## Ba₂TaO₄ [I4/mmm, tetragonal], -0.8% uniaxial strain along [001]
DFT (PBEsol) results
electronic DOS in a window of about ±0.2 eV centered on the Fermi energy: 0.295 states/eV per atom
energy relative to the unstrained structure: 0.442 meV per atom
tension-positive uniaxial stress: -1.442 GPa